Simulation summary

Within r2SCAN+rVV10, ZrO$_{2}$:Al,H (P21/c monoclinic) with 3.12% cation-site Al and 1.56% anion-site H (zero stress, one Zr$_{31}$AlO$_{63}$H special quasirandom structure (SQS)) is found to have a monoclinic angle of 99.3 degrees and a volume per cation site of 35.00 Å³.